Calculated properties

- hydroxylated (101) face of α-cristobalite (SiO2) bearing 4.9 Q³ silanols per nm², etch step (*O)3Si(CF3) + HF(g) → (*O)2SiF(CF3) + *OH (HF breaking the Si-O back bond), simulation box with 1.63 nm² in-plane area: HSE06-D3(BJ)//r2SCAN+rVV10 (remark: not checked against measurements) adsorption energy before reaction (negative if bound) -0.48 eV, reaction energy (from the separated reactants to the product) -0.26 eV, reaction energy (from the separated reactants to the product, at the best site found) -0.32 eV